one Cl atom replacing one O atom in a-InGaZnO4 cooled at a rate of 270 K ps⁻¹, site: O, original bond lengths: O–Zn 1.87 and 1.98 Å, O–In 2.08 and 2.22 Å / DD-PBE0 (remark: a learned potential made the glass; not checked against measurements; one site in one model; includes a lasting rearrangement of the glass) / trap depth Ec − Et (−/+) 0.08 eV
monoclinic ZrO2 (P21/c), N on O's site next to a vacancy of O, charge 0, spin 1/2, on the O site with 4 Zr at a mean 2.21 Å and the O site with 3 Zr at a mean 2.09 Å, about C1 symmetry, nucleus: Zr with 6 O at 2.08 to 2.28 Å and 1 N at 2.21 Å, 6.23 Å from the atom with the most spin / DD-PBE0 on HSE06 geometries (remark: hardly checked against measurements for such a metal; much of the isotropic part may be the PAW potential's error; the isotropic part is numerically unsure by about 3 MHz; the orbital term is left out, and may be large; the isotropic part lacks core polarization) / a_iso(⁹¹Zr) -10.4 MHz
tin replacing one host atom in the outermost plane of the molybdenum (110) surface / RPBE on rescaled rev-vdW-DF2 geometries (remark: the same calculation in rev-vdW-DF2 missed its lab check on pure metals) / energy change on replacing one molybdenum atom with tin (source: solid α-tin, sink: solid molybdenum) -1.49 eV / energy of segregation from the corresponding site 4.4 Å deep to this site (negative if favorable) -2.25 eV
two-atom system of uncharged Pt and Hg in free space, lowest electronic state found, classical scattering, repulsive part of the potential, vs. center-of-mass energy / scalar-relativistic CCSD(T) (remark: not checked against measurements) / σMT(E = 100 eV) 5.99 Å² / σMT(E = 300 eV) 3.98 Å²
B1 magnesium monoxide, nearest-neighbor V_{O}–H_{i} pair, charge +1, Oh symmetry, local vibrational mode: the only one, 3-fold degenerate / DFT-r2SCAN (remark: the H fills the vacancy) / harm. freq. 1005 cm^-1 / ω_harm (reduced displacement set for functional comparison) 1009 cm^-1 / ω_harm (defect H → D) 737 cm^-1
Ca5Cu2Cd (I4/mcm, no. 140), r2SCAN lattice parameters and atomic positions / DFT-HSE06 / resistivity–mean free path product for transport along a, constant-λ approximation 18.7 ×10⁻¹⁶ Ω m² / product of bulk resistivity and electron mean free path for current along c, with constant mean free path 24.0 ×10⁻¹⁶ Ω m² / ρ·λ (constant-MFP model, with ρ taken as 3/Tr σ) 20.2 ×10⁻¹⁶ Ω m²
an O vacancy near the interface of amorphous HfO2 on amorphous InGaZn4O7, 6.7 Å into the amorphous InGaZn4O7 from interface 1, at a site bonded to 2 Ga + 1 Zn / DFT-HSE06 (remark: one site in one model) / integrated spin density in charge state +2 0.00 Bohr magnetons / shortest Ga-Ga distance across the vacancy in charge state +2 3.29 Å
two-atom system of uncharged Cr and Hf in free space, lowest-lying state found, central collision (b = 0), energy in the centre-of-mass frame / scalar-relativistic CCSD(T) (remark: not checked against measurements) / minimum approach distance at an energy of 300 eV 0.831 Å / minimum approach distance at an energy of 1000 eV 0.623 Å / minimum approach distance at an energy of 3000 eV 0.4495 Å
Ru(0001)/P21/c-Hf0.5Zr0.5O2(001)/Ru(0001) heterostructure in short circuit, 8 cation planes thick, ordered alloy, clamped to the polar phase's lattice, twofold axis a along the polar phase's long axis, hcp Ru strained to fit the film, abrupt single-domain model / PBEsol with a finer k-mesh on r²SCAN+rVV10 geometries (remark: not checked against measurements; the electrode is strained by up to 5.9%) / energy difference ΔE with respect to the equivalent polar-film capacitor -35 meV per formula unit
ordered Ga0.125Al0.875N (Cm, no. 8), H_{N} defect, ordered alloy, Wyckoff 4b, NN: 3 Al + 1 Ga, d_avg = 1.90 Å / DD-RSH-CAM / max. stable charge state q 2 e / lowest stable charge state -2 e
Ti(HI)NI on N/Ti-terminated TiN(100) / rev-vdW-DF2 / Bader charge on the adsorbate (net) -0.51 e / adsorbate-induced work function change, one adsorbate per 1.07 nm² 0.85 eV / highest unscaled harmonic adsorbate frequency ω_max 1432 cm^-1
hydrogen interstitial (H_i) in amorphous In-Ga oxide with In:Ga = 2:1, in charge state +1, bonded as H–O(Ga)2(In) with O–Ga 1.92, 2.17 Å and O–In 2.37 Å, next O 1.74 Å from H / DFT-r2SCAN (remark: a learned potential made the glass; this method's wavenumbers just missed their lab check) / harmonic wavenumber of the O–H stretching mode 3177 cm^-1 / R_O-H 0.994 Å / net atomic charge of H from Bader analysis 0.61 e
Cl transfer from adsorbed SiH2Cl2 to the surface, leaving adsorbed SiH2Cl, on Si-terminated C54-TiSi2(111) already bearing 3.7 N(CH3)2 per square nanometer, slab area 1.36 × 10⁻¹⁴ cm² per cell / harmonic transition-state theory on r²SCAN+rVV10//rev-vdW-DF2 (remark: the same calculation in rev-vdW-DF2 missed its lab check on clean surfaces' barriers; the layer rearranges into a higher form than its reference, and a lower one may exist) / log10(k_rev/s⁻¹) at 300 °C, per site at unit coverages 2.9 / base-10 logarithm of the reaction probability per incident gas molecule at 300 °C, if not blocked by the layer -11.0
an N dangling bond (backed by three Ga) near the interface of Al2O3 on GaN(0001), 1.0 Å into the GaN from interface 2, the N face, (000-1), of GaN against Al2O3, total charge 0, reaction: N• + H2 → N-H + H / r²SCAN + harmonic transition-state theory (remark: one path at one site in one model; only H's modes are counted; no tunnelling; not checked against measurements) / KIE (kH/kD) of the reverse reaction at 125 °C 1.2 / KIE (kH/kD) of the reverse reaction at 400 °C 1.2
an adlayer of atomic O on Ir(211), 1.09 nm² cell / r²SCAN+rVV10//rev-vdW-DF2 (remark: the surface itself rearranges; a forced packing, past saturation) / E_f per adsorbate at 20.1 nm⁻² (average, referenced to O2(g)) -1.12 eV
wurtzite AlN (P63mc), vacancy of N next to interstitial H, charge -1, spin 1/2, about C1 symmetry, nucleus: H with 2 Al at 1.64 to 1.65 Å, part of the defect, 3.28 Å from the atom with the most spin / PBEsol on HSE06 geometries / ¹H isotropic hyperfine coupling constant -5.45 MHz / electron–nuclear dipolar coupling A_dip of ¹H (A∥ = A_iso + 2A_dip) -2.76 MHz / ∫(ρ↑ − ρ↓) dV over the atom's Voronoi cell 0.034 electrons
the gas-phase dissociative electron attachment e⁻ + Ge(NMe2)4 → Ge(NMe2)3 + NMe2⁻ / B2GP-PLYP-D3(BJ)//ωB97X-D3(BJ) (remark: not checked against measurements) / thermodynamic threshold (T = 0 K) 2.69 eV
reaction Ta((CH3)3CN)(NH)* → Ta((CH3)3CNH)N* on N-terminated ε-TaN(10-11) / optB88-vdW//rev-vdW-DF2 (remark: this method puts whole depositions too far uphill) / reaction energy E_rxn, non-interacting separate adsorbates 0.16 eV
the reactant complex of the gas-phase protolysis BCl3 + HN(CH3)2 → BCl2N(CH3)2 + HCl, singlet / ωB97M-V//ωB97X-D3(BJ) (remark: not checked against measurements) / enthalpy minus the summed enthalpies of the isolated reactants, all at 298 K -134.7 kJ mol⁻¹
amorphous SiO2 with 4.1 OH per nm², reaction C6H4N3* + H* → benzotriazole at a full inhibitor layer of benzotriazole (bound by benzotriazole + OH* → C6H4N3* + H2O; 2.1 per nm²), 1.45 nm² cell / r²SCAN+rVV10 (remark: this method missed its lab check on layers' densities and losses; one patch of a glass that a learned potential made; the slab has a lower form) / reaction energy excluding product desorption 1.84 eV / energy change of reaction, with the gaseous product released from the surface 2.76 eV / energy required to desorb the gaseous product 0.92 eV
AlMe2Cl adsorbed on a free monolayer of WS2, coverage 0.72 per nm², intact / RPBE-D3//r²SCAN+rVV10 (remark: not checked against measurements) / adsorption energy with respect to 1/2 (AlMe2Cl)2(g) -0.06 eV
amorphous Al2O3 surface bearing 7.2 OH groups per nm², reaction butanal → butanal* (bound by its C and its O), 1.11 nm² of surface per supercell / r²SCAN+rVV10 (remark: one patch of a glass that a learned potential made; the product is barely a minimum; the slab has a lower form) / d_C-O (new bond, product state) 1.58 Å / d_O-Al (new bond, product state) 1.79 Å
the reaction C2H2* → 2 CH* on Al/Sc-terminated Al3Sc(111) / rev-vdW-DF2 / r‡(C–C), breaking bond 2.39 Å / absolute value of the transition-state imaginary frequency, frozen slab 398 cm^-1 / net Bader charge of the adsorbate at the transition state -3.08 e / ZPE correction to the forward barrier -0.10 eV
bismuth-doped SiGe (F-43m) with a dopant concentration of 7.3×10²⁰ atoms/cm³ (3.12% of the germanium replaced), ordered alloy, neutral dopants in a periodic supercell, undoped r2SCAN lattice parameters, without SOC / TASK on r²SCAN geometries (remark: the same calculation in HSE06 missed its lab check) / EF − EV 1.225 eV
CH3C(CH)CHC(CH3)CH2O* → CH3C(C)CHC(CH3)CH2O* + H* on Ru(0001) / optB88-vdW//rev-vdW-DF2 (remark: not checked against measurements) / reaction energy E_rxn, non-interacting separate adsorbates -0.36 eV
Si on an outer site of N in free-standing monolayer MoSi2N4 / dielectric-dependent range-separated hybrid r²SCAN / stable charge state at midgap Fermi level -1 e / upper limit of the stable charge-state range 0.00 e / most negative stable charge state -1 e
an O dangling bond (backed by two Hf) near the interface of amorphous HfO2 on monolayer MoS2, 1.2 Å into the amorphous HfO2 from interface 1 / HSE06+D3(BJ) (remark: one site in one model; a metastable level; the glass itself may hold the carrier; this method missed its lab check) / 0/-1 CTL referenced to the VBM of amorphous HfO2 0.89 eV / CTL (0/-1) depth below the a-HfO2 CBM 4.67 eV
aqueous-phase Si–N bond breaking by H3PO4 in silicon nitride modeled by the Si(NH2)2F-NHSiH3 cluster, 2 extra explicit H2O, [etchant] = 1 M, associative pathway / ωB97M-V/C-PCM//B3LYP-D4 (remark: this method missed its lab check; probably overstates the barrier, as another protonated group would leave first; ωB97M-V's Si-N barriers are far below those from measured etch rates) / Δ‡G at 25 °C (greatest increase from the reactants or any preceding local minimum) 23.6 kJ mol⁻¹ / decadic logarithm of the Eyring–Polanyi rate per bond in s⁻¹ at 25 °C with etchant at 1 mol dm⁻³ 8.7
pristine Cu(111), ordered monolayer of the phosphonic acid C18H39O3P (R-PO(OH)2 → RPO3* + H2, R = octadecyl) / optB88-vdW on rev-vdW-DF2 geometries (remark: this kind of calculation missed its lab check; at one density or more, includes a rearrangement of the surface) / surface density that minimises the energy per adsorbed molecule (3.64, 4.55 and 5.21 compared) 4.55 molecules/nm²
solute Si(NHSiH3)2(NH2)-NH2 in liquid H2O, reactant state, dash marks the bond to be attacked / ωB97M-V/SMD//B3LYP-D4 / WBI of the Si–N bond to the leaving group 0.78 / IAO net charge q(Si) of the central atom 1.74 e / IAO charge on the leaving N -1.05 e / E_HOMO -9.360 eV / ε_LUMO (orbital may be diffuse) 0.837 eV
As dangling bond (backed by one Al, one Ga and one In) with added F near the interface of Al2O3 on As-terminated In0.5Ga0.5As(001), 1.1 Å into the In0.5Ga0.5As from its upper (001) interface with Al2O3, arsenic-terminated (interface 1) / DFT-r2SCAN (remark: one site in one model; the site was built around H, so may be tight; a lower structure may be missing; the passivant doesn't stay bonded at the defect; the defect moves or rebonds away from this site; not checked against measurements) / E_bind of F (isolated-atom reference, positive = stable against loss of the atom), same charge 0 with and without the atom 5.59 eV / E_bind of F (isolated-atom reference, positive = stable against loss of the atom), same charge -1 with and without the atom 5.49 eV / energy gain upon attaching an isolated fluorine atom with the electron chemical potential at the VBM of In0.5Ga0.5As 5.31 eV / energy released on binding a free F atom with the Fermi level in the middle of the In0.5Ga0.5As band gap 5.40 eV / energy cost of removing the bound F as a free atom with EF at the conduction band edge of In0.5Ga0.5As 5.50 eV
gaseous RhCp(N2)⁺, doublet, cation of: (cyclopentadienyl)(dinitrogen)rhodium / ωB97X-D3(BJ) / minimum center–ligand bond length r(Rh–C) 2.147 Å / longest Rh(center)–C(ligand) distance 2.227 Å / Rh(center)–N(ligand) distance 2.077 Å / cyclopentadienyl–rhodium–nitrogen angle 134 °